DFT results

Q: What does r2SCAN molecular dynamics give for the recoil ejection of SiCl from the surface of hydrogen-terminated silicon (111) surface (one H per topmost atom) after replacing 5.2 hydrogen atoms per square nanometer with chlorine (kick along the outward normal to the group SiCl as a whole, which has 3 Si-Si bonds to the surface and whose Si lies 2.07 Å below the highest atom, 1.15 nm² cell at 0 K, one trajectory after a recoil of 8.998 eV)?
A: The rise of the SiCl (at 129.84 fs) is 3.50 Å.